## pristine (100) surface of TiN, reaction [C2H6N]* + Ru(chd)(CO)3 → [C2H6N]Ru(chd)(CO)2* + CO (Ru(chd)(CO)3 = tricarbonyl(1,3-cyclohexadiene)ruthenium) at a full inhibitor layer of bis(dimethylamino)dimethylsilane (bound by SiMe2(NMe2)2 → SiC4H12N* + C2H6N*; 1.1 per nm²), lateral cell area 1.78 nm², under 10 Pa of gas
transition-state theory on optB88-vdW//r²SCAN+rVV10 results
remark: not checked against measurements; a spectator ligand has slipped on or left its metal; from a constrained structure, not a true saddle; its electronic state is in doubt; the true top may be higher; with estimated vibrations
Arrhenius activation energy at 250 °C, relative to the adsorbed state: 2.21 eV
log10 of the first-order rate constant for reaction of the adsorbed species, in s⁻¹, at 250 °C: -8.2
log10(k_rev/s⁻¹) at 250 °C: 3.3
log10 of the reactive sticking coefficient at 250 °C: -19.9

## reaction 4 MoOCl3(g) → Mo(s) + 3 MoCl4(g) + 2 O2(g)
ωB97M-V with measured sublimation enthalpies results
remark: this method missed its lab check
reaction enthalpy at 298 K: 7.99 eV